DFT results

AuCa₂P [Cm] by evGW0@r²SCAN -> theoretical energy gap 0.99 eV